Computed values

* C$_2$Cr$_3$ [Cmcm], substitutional N on the C site ($\mathrm{N_{C}}$) (6-fold site), 1 out of 12: optB88-vdW (remark: doubtful: it includes the strain energy of another functional's geometry) substitutional energy -1.2 eV
* Al$_2$Au$_8$Y [C2/m], substitutional La on the Y site ($\mathrm{La_{Y}}$), 1 out of 4: GGA-PBEsol substitutional energy 0.2 eV
* ScTiSi [P4/nmm], Ta substituting for Ti, 1 in 8: SCAN (remark: doubtful: it includes the strain energy of another functional's geometry) substitutional energy 0.2 eV
* Si6CSn4Ge [P1], Sb substituting for Sn (site 2 of 4), 1 in 12: HSE (remark: doubtful: it includes the strain energy of another functional's geometry) substitutional energy 0.6 eV